Crystal & Theory & Electron affinity (E$_{vac}$ − E$_{C}$) [eV] \\
\hline
Si(111) surface with 2/3 ML of H and 1/3 ML of Br & VASP (HSE06) & 4.34 \\